formula & system & functional & remark & result \\
\hline
the reaction Rh(acac)(CO)2* + O* → Rh(CO)2* + CH3C(O)2CHC(CH3)O* on Rh(211) precovered with 7.9 O per nm² & 1.78 nm² cell, acac: acetylacetonate & harmonic transition-state theory on rev-vdW-DF2 & this method missed its lab check on clean surfaces' barriers; the surface itself rearranges; the layer rearranges into a higher form than its reference, and a lower one may exist; the barrier may be too low, as DFT didn't follow the whole path; DFT didn't follow the whole path; may be too fast, as any rise to the separated fragments isn't counted & common logarithm of the rate constant of the forward reaction in s⁻¹ per site, at 200 °C and unit coverages -0.1; common logarithm of the rate constant of the forward reaction in s⁻¹ per site, at 300 °C and unit coverages 1.9; common logarithm of the rate constant of the forward reaction in s⁻¹ per site, at 400 °C and unit coverages 3.3 \\
conversion of Ru(chd)(CO)3* to co-adsorbed Ru(cyclo[CH2CHCHCHCHCH])(CO)3* and H* on Ru(0001) covered beforehand with 3.8 CO per nm² & 1.59 nm² cell, chd: 1,3-cyclohexadiene & harmonic transition-state theory on rev-vdW-DF2 & this method missed its lab check on clean surfaces' barriers; may be too fast, as any rise to the separated fragments isn't counted & log10(kf/s⁻¹) at 200 °C 4.3; log10(kf/s⁻¹) at 300 °C 6.1; log10(kf/s⁻¹) at 400 °C 7.3; log10 of the probability of reaction per impinging gas molecule at 300 °C, provided the layer does not block it 0.0 \\